Computed values

Formula, Symmetry, Case, Theory, Remark, Result
NbWTe₂S₂, -, nanosheet, PW91, doubtful, density of states within about 0.4 eV of the Fermi level 0.517 states/eV per atom
trigonal PtSeTe, "P3m1, No. 156", "neutral selenium-on-platinum antisite, 27-atom cell", DFT (PBEsol), doubtful: it relaxed to a cell whose proportions differ from the given one's by over 8%, density of states within about 0.4 eV of the Fermi level 0.369 states/eV per atom
monoclinic zirconium titanium nitride ZrTi₂N₃, "P2/m, No. 10", -, DFT (PBE), -, density of states within about 0.4 eV of the Fermi level 0.406 states/eV per atom
Sr2TiTaO6, I4/m, "Nb substituting for Ta, 1 in 4", DFT (PBEsol), -, density of states within about 0.4 eV of the Fermi level 0.209 states/eV per atom
Hf5N5O2, C2/m, "Ti substituting for Hf (next to 4 N and 2 O), 1 in 15", DFT (PBE), -, density of states within about 0.4 eV of the Fermi level 0.117 states/eV per atom
C15 ZrZn2, Fd-3m, -, DFT-LDA, doubtful, density of states within about 0.4 eV of the Fermi level 0.973 states/eV per atom
rock-salt nickel oxide, -, -, DFT (PBE), not the ground state, density of states within about 0.4 eV of the Fermi level 0.577 states/eV per atom
TaWS4, P-6m2, "Sb substituting for S (next to 3 W), 25% Sb", optB88-vdW, -, density of states within about 0.4 eV of the Fermi level 0.652 states/eV per atom
monoclinic Co₂Os intermetallic, "C2/c, No. 15", -, SCAN, -, density of states within about 0.4 eV of the Fermi level 1.160 states/eV per atom
NiCu, Pm-3m, -, DFT (PBE), -, density of states within about 0.4 eV of the Fermi level 1.039 states/eV per atom; spin polarisation near the Fermi level -28.35 %; largest spin moment on one atom 0.202 μB
orthorhombic hafnium tantalum carbide HfTa₂C₃, "Cmcm, No. 63", -, rev-vdW-DF2, doubtful, density of states within about 0.4 eV of the Fermi level 0.280 states/eV per atom
Ti3TeS2Se3, -, sheet, r2SCAN meta-GGA, -, density of states within about 0.4 eV of the Fermi level 0.241 states/eV per atom